Computed values

According to WC, the (0001) surface of CrAl3 in P63/mmc (6.8 Å film) has a total magnetic moment per atom of 0.5 μB/atom.
According to PET-OMAD-S (machine-learned potential), Nb3Ta5Sc in Imm2 has an enthalpy of formation of 0.1 eV/atom.